First-principles data

[r2SCAN] Al₃Ir₂PdZr₃ in P6̄2m, no. 189: perceptual lightness L* = 80, CIE 1976 a* coordinate = -4, CIE b* = 4, CIE 1976 a,b chroma = 6
[HSE06] Cs₈Ni₃O₈ in C2/m, no. 12: calculated E_g = 2.6 eV
[r²SCAN+rVV10] Cs₂S₂SeV in C2/m, no. 12: electric field gradient V_zz at V = 6.16 ×10²¹ V/m², EFG asymmetry parameter η at the V site = 0.56, magnitude of the V quadrupole coupling constant = 7.75 MHz, frequency of the uppermost V NQR line = 1.61 MHz, electric field gradient V_zz at Se = -3.56 ×10²¹ V/m², EFG asymmetry parameter η at the Se site = 0.49
[r²SCAN shifted to the HSE06 gap] AcNiPuS4 in P-1: static refractive index n(0) = 3.19, high-frequency dielectric constant ε_∞ = 10.2, real refractive index (589 nm) = 3.07, Δn (long-wavelength limit) = 0.479, Δn at 589 nm = 1.984, threshold energy for direct absorption of 1 per micrometer = 1.31 eV
[r2SCAN] BaPtSnSi2 in I4mm: interband ε_2 at 0.5 eV = 45, interband ε_2 at 0.75 eV = 28, interband ε_2 at 1 eV = 26, interband ε_2 at 1.25 eV = 25, interband ε_2 at 1.5 eV = 15, interband ε_2 at 2 eV = 16
[r²SCAN+rVV10] Bi₃LaPd₃ in P6₃/m, no. 176: bare plasma frequency ω_pl = 2.77 eV, rms electron group velocity at E_F = 3.35 ×10⁵ m/s, ρ_0λ product = 23.0 ×10⁻¹⁶ Ω m², lowest plasma frequency ω_p = 2.48 eV, maximum plasma energy ħω_p = 3.27 eV, resistivity × MFP along the best axis = 16.3 ×10⁻¹⁶ Ω m²
[r²SCAN+rVV10] HgRb₂Te₂ in Ibam, no. 72: electron effective mass along the b axis = 0.71 m0, m_e*[100] = 1.1 m0, electron effective mass along [001] = 1.8 m0
[r²SCAN+rVV10] tetradymite-type Bi2Te2Se in R-3m: electric field gradient V_zz at Se = 3.16 ×10²¹ V/m², EFG asymmetry parameter η at the Se site = 0.00